r2SCAN+rVV10 predicts that Ni incorporated on the Cu sublattice (Ni_Cu) in La3Cu4Al4 (No. 121) (1/12 substitution) (remark: doubtful: it includes the strain energy of another functional's geometry) has a substitution energy of -0.2 eV.
DFT-PBEsol gives Ru incorporated on the Co sublattice (Ru_Co) in Fe6CoPt (No. 47) (1/4 substitution) a substitution energy of 0.7 eV.
MACE-MPA-0 (machine-learned potential) predicts that Ga incorporated on the Ge sublattice (Ga_Ge) (site 1 of 3) in La2Pd3AgGe4 (No. 21) (1/12 substitution) has a substitution energy of -0.1 eV.
r2SCAN+rVV10 predicts that Ru substituting for Ca in CaWO4 (I41/a) (1 in 8) has a substitution energy of 8.4 eV.
SevenNet-0+D3(BJ) (machine-learned potential) predicts that Sn substituting for Sb (site 2 of 4) in Bi2Sb4Te9 (P3m1) (1 in 12) has a substitution energy of -0.3 eV.
MS-B86bl gives Ag incorporated on the Ru sublattice (Ag_Ru) (14-fold site) in Ru6GeSi5 (No. 47) (1/12 substitution) (remark: doubtful: it includes the strain energy of another functional's geometry) a substitution energy of 3.6 eV.
PET-MAD-S 1.6 (machine-learned potential) gives Al substituting for Cd (site 1 of 3) in Cd4S3Se (Pmn21) (1 in 16) a substitution energy of -0.7 eV.
DFT-r2SCAN predicts that Cu incorporated on the Ni sublattice (Cu_Ni) (site 1 of 5) in MoMnNi14 (No. 123) (1/28 substitution) has a substitution energy of -0.1 eV.
DFT-HSE06 predicts that Ta incorporated on the Ca sublattice (Ta_Ca) in dicalcium aluminate (No. 46) (1/8 substitution) has a substitution energy of 6.2 eV.
HSE06+D3(BJ) gives Ti incorporated on the Ta sublattice (Ti_Ta) in 1T-tantalum disulfide (1/9 substitution) a substitution energy of -1.0 eV.
DFT-r2SCAN gives Sr incorporated on the Ce sublattice (Sr_Ce) in CeNi2Al3 (No. 191) (1/6 substitution) a substitution energy of 1.5 eV.
DFT-HSE06 gives Cl incorporated on the O sublattice (Cl_O) (site 3 of 3) in LiRuPb2O6 (No. 14) (1/24 substitution) (remark: doubtful: it includes the strain energy of another functional's geometry) a substitution energy of 1.0 eV.
SevenNet-0 (machine-learned potential) predicts that Ru incorporated on the Co sublattice (Ru_Co) in TiCo2Al5 (No. 139) (1/8 substitution) has a substitution energy of 0.0 eV.
r2SCAN+SOC gives Ga substituting for Al in Ni2Cu3Al3 (P-62m) (1 in 9) (remark: doubtful: it includes the strain energy of another functional's geometry) a substitution energy of 0.4 eV.
DFT-r2SCAN gives Ga incorporated on the Ge sublattice (Ga_Ge) (site 3 of 3) in LiCo6Ge6 (No. 162) (1/18 substitution) a substitution energy of 0.2 eV.
DFT-r2SCAN predicts that Pt incorporated on the Pd sublattice (Pt_Pd) in CoPdZn6 (No. 123) (1/4 substitution) has a substitution energy of -0.6 eV.
DFT-PBEsol gives Mg incorporated on the Bi sublattice (Mg_Bi) in Fr2AgBiCl6 (No. 225) (1/4 substitution) (remark: doubtful: a reported test of magnetic order or of stability may not show what is said of it) a substitution energy of -1.7 eV.
PET-OMat-S (machine-learned potential) predicts that Sb incorporated on the Sn sublattice (Sb_Sn) in SrSnGeO5 (No. 15) (1/4 substitution) has a substitution energy of 1.3 eV.
r2SCAN+SOC gives Zn incorporated on the Ag sublattice (Zn_Ag) (site 4 of 5) in Ag5CuAl4 (No. 6) (1/20 substitution) (remark: doubtful: it includes the strain energy of another functional's geometry) a substitution energy of 0.1 eV.
DFT-r2SCAN predicts that Hf incorporated on the Ti sublattice (Hf_Ti) (7-fold site) in Ti5Se4 (No. 87) (1/15 substitution) has a substitution energy of 0.3 eV.
r2SCAN+rVV10 predicts that La incorporated on the Lu sublattice (La_Lu) (7-fold site) in Lu3TaO7 (No. 20) (1/12 substitution) has a substitution energy of 0.5 eV.
DFT-HSE06 predicts that Sb substituting for Sn in CoSn2 (I4/mcm) (1 in 16) has a substitution energy of 0.2 eV.
DFT-PBEsol predicts that Si incorporated on the P sublattice (Si_P) (next to 4 Al) in ordered Ga0.5Al0.5P0.5Sb0.5 (No. 115) (1/8 substitution) has a substitution energy of 1.7 eV.
SevenNet-0 (machine-learned potential) gives Ca incorporated on the Sr sublattice (Ca_Sr) (6-fold site) in tristrontium silicate (No. 130) (1/12 substitution) a substitution energy of -0.1 eV.
DFT-HSE06 predicts that Zn incorporated on the Ge sublattice (Zn_Ge) in LaAuGe (No. 187) (1/12 substitution) has a substitution energy of 0.8 eV.
DFT-PBEsol gives Sb incorporated on the As sublattice (Sb_As) in CaMgAsO4F (No. 15) (1/4 substitution) a substitution energy of 1.2 eV.
DFT-r2SCAN gives Mn incorporated on the Zr sublattice (Mn_Zr) (site 1 of 2) in Zr3NbC4 (No. 65) (1/12 substitution) a substitution energy of 3.9 eV.
DFT-HSE06 predicts that Ga substituting for Zn in Ba2PtCuZn6 (R-3m) (1 in 18) has a substitution energy of -0.3 eV.
PET-OMat-S (machine-learned potential) gives Ca incorporated on the Mg sublattice (Ca_Mg) in Mg2Pt6B (No. 225) (1/8 substitution) a substitution energy of -0.2 eV.
DFT-r2SCAN gives Te incorporated on the Br sublattice (Te_Br) (4-fold site) in CsLi2Br3 (No. 115) (1/24 substitution) a substitution energy of 3.3 eV.
DFT-r2SCAN gives Ta incorporated on the Zr sublattice (Ta_Zr) in ordered Hf0.25Zr0.5Ti0.25Si2 (No. 38) (1/8 substitution) a substitution energy of 1.3 eV.
MS1 gives As incorporated on the Bi sublattice (As_Bi) (8-fold site) in CuHf2Bi3 (No. 115) (1/12 substitution) (remark: doubtful: it includes the strain energy of another functional's geometry) a substitution energy of -0.8 eV.